Simulation summary

1. native oxide of molybdenum, modeled as amorphous MoO3 with 4.1 OH per nm², reaction Ru(EtCp)2 → C14H17Ru* + H* (by C-H scission; Ru(EtCp)2 = bis(ethylcyclopentadienyl)ruthenium) at a full inhibitor layer of aniline (bound by aniline + OH* → C6H6N* + H2O; 2.7 per nm²), 1.46 nm² supercell, gas pressure 10 Pa: transition-state theory on optB88-vdW//r²SCAN+rVV10 (remark: not checked against measurements; from a constrained structure, not a true saddle; one patch of a glass that a learned potential made; with estimated vibrations) Arrhenius activation energy of the reaction from the adsorbed state (250 °C) 1.60 eV, log10 of the rate constant of the reaction from the adsorbed state in s⁻¹ (250 °C) -1.8, log10 of the reverse rate constant in s⁻¹ (250 °C) 2.6, log10 of the forward rate per site in s⁻¹, ignoring the reverse reaction (250 °C) -4.7
2. hydroxylated rutile SnO2(110) surface, terminal OH density 4.7 nm⁻² and bridging OH density 4.7 nm⁻², reaction O-[C3H9Si]* + MoCl5 → O-MoCl4* + [C3H9Si]Cl at a full inhibitor layer of (dimethylamino)trimethylsilane (bound by SiMe3(NMe2) + H* → SiC3H9* + C2H7N; 2.3 per nm²), 1.29 nm² supercell, gas pressure 10 Pa: transition-state theory on rev-vdW-DF2//r²SCAN+rVV10 (remark: not checked against measurements; from a constrained structure, not a true saddle; sensitive to the slab's thickness; the final products' energy is unknown; with estimated vibrations) log10 of the net rate per site in s⁻¹, ignoring competing reactions (250 °C) -29.7, log10 of the net rate per site in s⁻¹, ignoring competing reactions (400 °C) -23.2, log10 of the net rate per site in s⁻¹, ignoring competing reactions (550 °C) -19.0
3. amorphous Al2O3 with 7.2×10¹⁴ OH/cm², reaction C4H7O2* + H2 → nPrCOOH + H* at a full inhibitor layer of butanoic acid (bound by nPrCOOH + OH* → C4H7O2* + H2O; 4.5 per nm²), in-plane cell area 1.11 nm²: HSE06-D3(BJ)//r²SCAN+rVV10 (remark: r2SCAN+rVV10 missed its lab check on layers' densities and losses; a higher saddle may lie on the way; one patch of a glass that a learned potential made; the reference surface relaxed to a lower form; the slab has a lower form) activation barrier (from the adsorbed state) 1.83 eV, transition-state energy (relative to the separated reactants) 1.75 eV
4. bare tungsten(110), reaction Hf(NMe2)4 → C8H23HfN4* + H* (by C-H scission; Hf(NMe2)4 = tetrakis(dimethylamido)hafnium) at a full inhibitor layer of (dimethylamino)dimethyl(3,3,3-trifluoropropyl)silane (bound by SiMe2(C2H4CF3)(NMe2) → SiC6H13NF3* + CH3*; 1.3 per nm²), less one molecule per cell,, 1.48 nm² supercell, gas pressure 10 Pa: transition-state theory on optB88-vdW//r²SCAN+rVV10 (remark: not checked against measurements; with estimated vibrations) log10 of the net rate per site in s⁻¹, ignoring competing reactions (150 °C) 4.1, log10 of the net rate per site in s⁻¹, ignoring competing reactions (250 °C) 4.1, log10 of the net rate per site in s⁻¹, ignoring competing reactions (350 °C) 4.0
5. amorphous SiO2 with 4.1×10¹⁴ OH/cm², reaction C4H11O2Si* + H2O → C4H12O3Si + H* at a full inhibitor layer of butyltrihydroxysilane (bound by Si(nBu)(OH)3 + H* → SiC4H11O2* + H2O; 2.8 per nm²), in-plane cell area 1.45 nm²: r²SCAN+rVV10 (remark: one patch of a glass that a learned potential made; the slab has a lower form) length of the new H-O bond in the product 0.98 Å
6. disordered RuO2 layer on Ru(0001), with 3.8 OH per nm² (a model of ruthenium's native oxide), carrying the product of O-H* + MoO2Br2 → O-MoO2Br* + HBr, reaction MoO2Br* + H2 → MoHO2* + HBr, 1.57 nm² cell, gas at 10 Pa: transition-state theory on r²SCAN+rVV10 (remark: not checked against measurements; one patch of a glass that a learned potential made) log10 of the net rate per site in s⁻¹, ignoring competing reactions (150 °C) -13.7, log10 of the net rate per site in s⁻¹, ignoring competing reactions (250 °C) -10.7, log10 of the net rate per site in s⁻¹, ignoring competing reactions (350 °C) -8.6, log10 of the net rate per site in s⁻¹, ignoring competing reactions (450 °C) -7.1
7. amorphous TiO2 surface with an OH density of 4.1 nm⁻² and chemisorbed O-MoH(C5H5)2* formed when MoCp2H2 reacts at O-H* and releases H2, reaction MoH(C5H5)2* + H2 → MoH2(C5H5)2* + H* (with that H on an atom that held the fragment, and then MoC10H12 leaves to the gas), 1.46 nm² supercell, gas pressure 10 Pa: transition-state theory on HSE06-D3(BJ)//r²SCAN+rVV10 (remark: not checked against measurements; an approximate top, which may be no true saddle; one patch of a glass that a learned potential made; with estimated vibrations) Arrhenius activation energy of the reaction from the adsorbed state (250 °C) 0.66 eV, log10 of the rate constant of the reaction from the adsorbed state in s⁻¹ (250 °C) 4.9, log10 of the reverse rate constant in s⁻¹ (250 °C) 0.2, log10 of the reaction probability per collision (250 °C) -7.2
8. clean TiN (100) facet, reaction [C6H13BO2]* + Ru(tmm)(CO)3 → [C6H13BO2]Ru(tmm)(CO)2* + CO (Ru(tmm)(CO)3 = tricarbonyl(trimethylenemethane)ruthenium) at a full inhibitor layer of pinacolborane (bound by HBpin → HBpin*; 2.2 per nm²), 1.78 nm² supercell, gas pressure 10 Pa: transition-state theory on optB88-vdW//r²SCAN+rVV10 (remark: not checked against measurements; a structure isn't fully relaxed; from a constrained structure, not a true saddle; other bonds change too; the final products' energy is unknown; with estimated vibrations) log10 of the net rate per site in s⁻¹, ignoring competing reactions (150 °C) -41.9, log10 of the net rate per site in s⁻¹, ignoring competing reactions (250 °C) -34.3, log10 of the net rate per site in s⁻¹, ignoring competing reactions (350 °C) -29.2
9. hydroxylated monoclinic HfO2(-111) slab with a terminal OH density of 2.3 nm⁻² and a bridging OH density of 2.3 nm⁻², reaction O-H* + Ru(dmbd)(CO)3 → O-Ru(CO)3(dmbd·H)* (Ru(dmbd)(CO)3 = tricarbonyl(2,3-dimethylbutadiene)ruthenium), in-plane cell area 1.31 nm²: r²SCAN+rVV10 H-C distance at the transition state (a bond that the reaction forms) 1.15 Å, Ru-O distance at the transition state (a bond that the reaction forms) 3.03 Å, O-H distance at the transition state (a bond that the reaction breaks) 1.89 Å, lower bound on the transition state's imaginary frequency 54 cm-1
10. bare TaN(100), cubic phase, distorted, reaction aniline → C6H6N* + H* (by C-H scission, on the surface's metal atoms), in-plane cell area 1.54 nm²: RPBE//r²SCAN+rVV10 (remark: not checked against measurements; a structure isn't fully relaxed; its electronic state is in doubt; the ideal slab's distortion is peculiar to this cell) reaction energy (from the separated reactants to the adsorbed products, with the surface annealed) -0.98 eV
11. bare Ru(10-10), MoCl5 adsorbed, 0.92 nm² cell: RPBE//r²SCAN+rVV10 (remark: not checked against measurements; its electronic state is in doubt; r2SCAN+rVV10's magnetism here may be an artefact) molecular adsorption energy (negative if bound) -4.65 eV
12. NH2/NH-terminated amorphous Si3N4 (4.3 NH2/nm², 4.3 NH/nm²), reaction N-H* + Co(iPr-amd)2 → N-Co(iPr-amd)* + HiPr-amd (Co(iPr-amd)2 = bis(N,N'-diisopropylacetamidinato)cobalt), in-plane cell area 2.33 nm²: r²SCAN+rVV10 (remark: one patch of a glass that a learned potential made; the slab has a lower form) Bader charge of the reacting H atom at the transition state 0.50 e, Bader charge of the reacting Co atom at the transition state 1.22 e